DFT results

Ti4CN3 (001) (I4/mmm) by r²SCAN → surface energy per unit area 1.59 J m⁻²
Sc5TaC4 (C2/m) by r²SCAN → modulus of rigidity 99 GPa, elastic modulus 238 GPa
GaInZn4O7 (10-10) (P63/mmc) by the study of adsorption in HSE06+D4 (starting from r2SCAN's structures) → fluorine adsorption energy E_ads at the HSE06-D4 level 1.312 eV
Cr2Nb2C3 (201) (C2/m) by r2SCAN+rVV10 → surface energy per unit area 2.31 J m⁻²
pyrochlore Nb2Cd2O7, V_Cd^0 defect, Cd-rich regime by r²SCAN → defect formation energy 5.22 eV
Th4Pd15Tl (P4/mmm) by r²SCAN → calculated density 12.54 g/cm^3, energy relative to competing phases 3 meV per atom, cohesive energy 5.20 eV per atom, N(E_F) 0.11 per eV per atom
Sn6Co4Mn (10-1) (Cm) by RPBE → ΔE_N (RPBE) -0.35 eV
Y2CTe (10-10) (P63/mmc) by r²SCAN → WF 3.95 eV
GeV3O9 (P-1) by r2SCAN+U → modulus of rigidity 34 GPa, elastic modulus 83 GPa
VBe15O16 (P1) by r²SCAN → ΔE_f -2.84 eV per atom
PdTi3 (Pm-3n), V_Pd^0 defect by r²SCAN → change in total supercell magnetisation on introducing a vacancy -8.1 μ_B
Ga2Te5 (I4/m) by r2SCAN+rVV10 → total magnetic moment per atom 0.00 μB/atom
Zn2InSbO6 (R3) by HSE06 → calculated E_gap 3.06 eV
Zn2Sc5Sb (I4/mcm) by r2SCAN+rVV10 → ΔE_f -0.54 eV per atom
TiLaKO4 (P4/nmm) by r²SCAN → ΔE_f -3.27 eV per atom
Pd4Y2P3 (I-4m2) by r²SCAN → calculated density 7.30 g/cm^3, energy relative to competing phases 12 meV per atom, cohesive energy 4.98 eV per atom, N(E_F) 0.20 per eV per atom
NbTiSbO6 (P-1) by HSE06 → calculated E_gap 3.45 eV
BaPr2NiO5 (Immm) by r²SCAN → B_0 129 GPa
TiSnO4 (Pmn21) by r²SCAN → calculated density 5.67 g/cm^3, energy relative to competing phases 29 meV per atom, cohesive energy 5.76 eV per atom
AuCdCsS2 (Cmme) by r2SCAN+rVV10 → B_0 26 GPa
TlCaBr3 (Pnma) by r2SCAN+rVV10 → average volume per atom 32.6 Å³ per atom
GaSc3N (Pm-3m), F_i defect by r²SCAN → binding energy E_b of one inserted F atom 3.49 eV, volume change on inserting one F atom 7.0 Å^3, change in total magnetization of the cell upon insertion of one F atom 0.00 μ_B
ordered Hg0.2Cd0.8S (R3m) by DD-RSH-CAM with spin-orbit coupling → calculated E_gap 1.99 eV
HfCu2Se3 (C2/m) by an optimally tuned hybrid (PBE-based, with a spin-orbit correction) → calculated E_g^dir − E_g (optimally tuned hybrid) 0.28 eV